Simulation summary

adsorbed AlH(CH3)2 on Al-terminated Al3Ti(110) by RPBE//rev-vdW-DF2 (remark: the same calculation in rev-vdW-DF2 missed its lab check on binding energies; some starts fell apart, so it may be short-lived) -> ΔG_ads (harmonic approximation, 200 °C, 10 Pa) 0.56 eV, ΔG_ads (harmonic approximation, 300 °C, 10 Pa) 0.83 eV, ΔG_ads (harmonic approximation, 400 °C, 10 Pa) 1.10 eV
the reaction Ir(chd)* + O* → Ir(cyclo[CH2CHCHCHCHCH])* + OH* on Ir(211), chd: 1,3-cyclohexadiene by harmonic transition-state theory on r²SCAN+rVV10//rev-vdW-DF2 (remark: the same calculation in rev-vdW-DF2 missed its lab check on barriers) -> common logarithm of the rate constant of the forward reaction in s⁻¹ per site, at 200 °C and unit coverages -2.2, common logarithm of the rate constant of the forward reaction in s⁻¹ per site, at 300 °C and unit coverages 0.6, common logarithm of the rate constant of the forward reaction in s⁻¹ per site, at 400 °C and unit coverages 2.6, base-10 logarithm of the per-site reverse rate constant in s⁻¹ at 300 °C and unit coverages -2.8
β-Si3N4(0001) with 6.0 × 10¹⁴ cm⁻² OH and 6.0 × 10¹⁴ cm⁻² NH, reaction O-H* + hexyne → O-(hexyne·H)* (hexyne = 3-hexyne), 1.50 nm² cell by r²SCAN+rVV10 (remark: the slab has a lower form) -> dTS(H–C) of the bond formed in the reaction 1.17 Å, dTS(C–O) of the bond formed in the reaction 2.39 Å, dTS(O–H) of the bond cleaved in the reaction 1.65 Å, lower bound on the imaginary frequency along the reaction coordinate at the transition state 737 cm-1, zero-point energy difference between the transition state and the separated reactants -0.10 eV
rutile TiO2 with 1 Al for Ti and 1 F for O in 8 formula units, lowest arrangement found, (101) film clamped to the lattice of RuO2, space group P1, the ideal rutile cell's axes, single domain at 0 K and fixed strain by r²SCAN+rVV10 with PBEsol's Born charges and ε∞ (remark: this method missed its lab check; for one orientation of the dopants; r2SCAN+rVV10 missed a lab check of how strain shifts anatase's soft mode; undoped rutile TiO2 comes out much too soft) -> out-of-plane ΔP at 1 MV/cm (softer polarity) 8.14 μC/cm2, capacitive energy density at 1 MV/cm (E ⊥ film plane, softer bias direction) 4.04 J/cm³